Calculated properties

At the r2SCAN+rVV10 level, PdSi(101) on Ta₂Se(001) shows a work of separation of 0.781 J/m², a shortest distance across of 2.68 Å and a contact potential of 1.12 eV.
At the r2SCAN+rVV10 with HSE06 band edges level, cubic GeTe(111) deposited on SnS₂(0001) shows a valence offset (film less substrate) of 2.32 eV and a conduction offset (film less substrate) of 0.314 eV.
According to r2SCAN with HSE06 band edges, Ir3Zn on amorphous HfO2 (remark: a learned potential made the glass; doubtful) has a hole barrier of 3.35 eV.
At the r²SCAN level, Sc3MnC3 (Cmcm) shows a computed band gap of 0.00 eV.
At the r2SCAN+rVV10 level, P42/mnm GeO2(100) on Fm-3m MgO(100) shows a work of separation of 0.962 J/m², a shortest distance across of 1.95 Å and an interface dipole of 3.33 eV.
At the r²SCAN level, a film of NbTa on ZrO₂ (remark: a learned potential made the glass) shows a work function of the parted electrode of 3.94 eV and a unrelaxed work of separation of 3.49 J/m².
According to r²SCAN, LaMg6Ge2 (C2/m) has a computed band gap of 0.00 eV.
At the r2SCAN+rVV10 level, La3InTe2 (Immm) shows a density of 6.34 g/cm³, an energy above competing phases of 26 meV/atom, a cohesive energy of 4.82 eV/atom and a states at Fermi level of 0.30 per eV per atom.
According to r2SCAN+rVV10, SnS₂(0001) on BaSe₃(100) has a work of separation of 0.205 J/m², a shortest distance across of 2.86 Å and an interface dipole of 0.184 eV.
According to r2SCAN+rVV10, Nd(0001) on TiTe₂(0001) has a work of separation of 2.24 J/m², a shortest distance across of 3.20 Å and a contact potential of -1.69 eV.
According to r2SCAN+rVV10 with HSE06 band edges, NdRhO₃(100) deposited on ZnGeAs₂(110) (remark: 4f levels left out) has a valence offset (film less substrate) of -1.08 eV and a conduction offset (film less substrate) of 0.166 eV.
According to r2SCAN+rVV10, Bi(0001) on BaF₂(111), lattice match 2 has a shortest distance across of 3.05 Å and an interface dipole of 0.277 eV.
At the r2SCAN+rVV10 with HSE06 band edges level, cubic TaN(100) on a ScAuSn(110) substrate (remark: this method failed a lab check: a barrier's change between two metals on one substrate) shows an electron barrier of 0.407 eV and a hole barrier of -0.251 eV.
At the r2SCAN+rVV10 level, CuGaO₂(011̄2) on Sr₂In₂O₅(100) shows a shortest distance across of 1.86 Å.
According to r2SCAN+rVV10, Fm-3m Al(111) on I4/m Nb21S8(110) has a work of separation of 3.78 J/m², a shortest distance across of 2.63 Å and a contact potential of 0.442 eV.
According to r2SCAN+rVV10 with HSE06 band edges, rock salt-structured BaO(001) with a Pt(001) overlayer has an electron barrier of 1.43 eV.
At the r2SCAN+rVV10 with HSE06 band edges level, a bilayer with GaS on top of MoTeSe shows an electron barrier from the lower sheet into the upper of 0.642 eV.
At the r2SCAN+rVV10 level, Cu₂CdSiSe₄(010) on AgCuS(100) shows a work of separation of 0.473 J/m², a shortest distance across of 2.31 Å and an interface dipole of -0.257 eV.
According to r2SCAN+rVV10, PtSn(101̄0) on LaPd₃(100) has a work of separation of 2.83 J/m², a shortest distance across of 2.64 Å and a contact potential of -0.368 eV.
According to r2SCAN+rVV10, SnO₂(110) on BaF₂(110) has a work of separation of 0.920 J/m², a shortest distance across of 2.02 Å and an interface dipole of 3.65 eV.
At the r2SCAN+rVV10 with HSE06 band edges level, LuIr₂(111) on a hexagonal MoS₂(0001) substrate (remark: this method failed a lab check: a barrier's change between two metals on one substrate) shows an electron barrier of 0.495 eV and a hole barrier of 0.951 eV.
According to r2SCAN+rVV10, PrMg₂(111) on hexagonal GaN(101̄0) (remark: this method failed a lab check: work of separation) has a work of separation of 2.70 J/m².
According to r2SCAN+rVV10 with HSE06 band edges, CaGa₄O₇(201̄) deposited on BaCl₂(001) has a valence offset (film less substrate) of 0.710 eV and a conduction offset (film less substrate) of -1.06 eV.
At the r²SCAN level, Ruddlesden–Popper Ba₃Sn₂O₇ shows a density of 6.81 g/cm³, an energy above competing phases of -1 meV/atom and a cohesive energy of 5.26 eV/atom.